| crystal | functional | barrier for a single hop [eV] | energy retained after loss of the hole [eV] |
|---|---|---|---|
| positive charge carrier (hole) in MgO subjected to +1.3% and +1.3% strains | HSE with exact exchange tuned to Koopmans' condition for each design | 0.101 | 0.000 |